Within GFN1-xTB (tight binding), orthorhombic ordered GaP₀.₅As₀.₅ in Pmn2₁, No. 31 is found to have a lowest zone-centre optic mode frequency (negative when imaginary) of 62.28 cm-1.

Within PBEsol+D3(BJ), monoclinic GaSe in C2/m, No. 12 is found to have a harmonic average of the effective mass of holes over crystal directions of 0.299 mₑ. As measured, GaSe (phase not stated) has a hole mass of 0.5 m_e (density-of-states, approximate value, p-type, Hall constant).

hexagonal NbMoSe₄ in P6̄m2, No. 187 (-1.2% biaxial strain in the (0001) plane) was studied in rev-vdW-DF2, where its energy relative to the unstrained structure equals 4.117 meV per atom and its mean biaxial stress (tension positive) equals -2.443 GPa.

Within PET-MAD-S 1.6 (machine-learned potential), tetragonal TiNbRu₂ in P4/mmm, No. 123 (remark: without LO-TO splitting) is found to have a maximum zone-center phonon frequency (no LO-TO splitting) of 244 cm-1.